crystal & symmetry & case & theory & remark & result \\
\hline
InAlO$_3$ & R3c, No. 161 & +0.5% biaxial strain in the (11-20) plane & MACE-MPA-0+D3(BJ) (machine-learned potential) & - & E(ε) − E(0) 0.478 meV atom⁻¹; direction-averaged in-plane stress σ$_{ip}$ (positive for tension) 1.473 GPa \\
α-cristobalite SiO2 & P41212 & -1% uniaxial strain along [001] & DFT (PBEsol) & - & E(ε) − E(0) 0.436 meV atom⁻¹; σ (uniaxial, tension positive) -0.415 GPa \\
ordered Ga$_{0.5}$Al$_{0.5}$As & P3m1, No. 156 & -2.4% biaxial strain in the (0001) plane, other dimensions held & GFN1-xTB (tight binding) & - & E(ε) − E(0) 13.29 meV atom⁻¹; direction-averaged in-plane stress σ$_{ip}$ (positive for tension) -4.136 GPa \\
boron nitride (BN) & P$\bar{6}$m2, No. 187 & +4.5% biaxial strain in the (0001) plane & DFT-LDA & - & E(ε) − E(0) 109.6 meV atom⁻¹; direction-averaged in-plane stress σ$_{ip}$ (positive for tension) 42.67 GPa \\
Ag$_2$Ga$_2$SeS$_3$ & P1, No. 1 & -1.2% biaxial strain in the (001) plane & SevenNet-l3i5 (machine-learned potential) & doubtful & E(ε) − E(0) 1.526 meV atom⁻¹; direction-averaged in-plane stress σ$_{ip}$ (positive for tension) -0.874 GPa \\
B$_6$AlSb$_7$ & Cm, No. 8 & +2.4% uniaxial strain along [100] & DFT (PBE) & - & E(ε) − E(0) 4.960 meV atom⁻¹; σ (uniaxial, tension positive) 3.374 GPa \\
Fe3CoB4 & Pm & +3% uniaxial strain along [010], other dimensions held & PET-OMat-S (machine-learned potential) & - & E(ε) − E(0) 9.279 meV atom⁻¹; σ (uniaxial, tension positive) 12.28 GPa \\
ordered Ba$_{0.5}$Ca$_{0.5}$F$_2$ & P4/mmm, No. 123 & +3% biaxial strain in the (001) plane & DFT-LDA & - & E(ε) − E(0) 11.63 meV atom⁻¹; direction-averaged in-plane stress σ$_{ip}$ (positive for tension) 3.925 GPa \\